Calculated properties

crystal & symmetry & system & functional & remark & distance from B to O (the nearest O among the neighbors of B and of its starting site) [Å] & stretching force constant between B and O (the nearest O among the neighbors of B and of its starting site) [eV/Å²] & distance from B to O (the 2nd nearest O among the neighbors of B and of its starting site) [Å] & stretching force constant between B and O (the 2nd nearest O among the neighbors of B and of its starting site) [eV/Å²] & distance from B to O (the 3rd nearest O among the neighbors of B and of its starting site) [Å] & stretching force constant between B and O (the 3rd nearest O among the neighbors of B and of its starting site) [eV/Å²] \\
\hline
indium gallium zinc oxide & R3m & B at the O position (B$_{O}$), site: O, ordered, coordinated by 3 Ga + 1 Zn, charge +3, B relaxed off the lattice site, akin to an interstitial adjacent to a vacancy & r2SCAN & its structure depends on the supercell's size & 1.39 & 21.3 & 1.40 & 19.0 & 1.41 & 17.9 \\